Simulation summary

| Crystal | Space group | Case | Method | Result |
|---|---|---|---|---|
| GaIr$_{2}$Ni$_{4}$Fe$_{5}$ | #1 | - | PBEsol | mean density of states in a window of roughly ±0.4 eV centred on E$_{F}$ 0.995 states/eV per atom; spin polarization ratio near the Fermi energy -9.30 %; highest spin moment of any atom 2.591 μ_B; alloy formation enthalpy from the C2/m parent compounds Fe$_{5}$Ni$_{6}$Ga and Fe$_{5}$Ir$_{6}$Ga 0.991 meV atom⁻¹ |
| chalcopyrite InAgS$_{2}$ | - | vanadium on the In site, 1 in 10 | r²SCAN+rVV10 | substitution energy E$_{sub}$ -0.48 eV |